Calculated properties

According to r²SCAN, a c-BP(110) slab (14.4 Å thin film) has a conduction band minimum below the vacuum level of 5.09 eV.

According to LDA, a Ni dopant on a Ti site (site 2 of 2) in h-TiBaO3 (site fraction 1/6) (remark: doubtful: it includes the strain energy of another functional's geometry) has a substitution energy of 8.30 eV.

According to PBEsol, As substituting for S in NaInS2 (R-3m) (1 in 14) has a substitution energy of 2.67 eV.

According to vdW-DF2, neutral Sn on the Si site in SnSi3C4 (P-43m) (64-atom supercell) has a theoretical largest spacing between adjacent energy levels near the Fermi level of 1.985 eV and a theoretical energy gap between occupied and unoccupied states of 1.985 eV.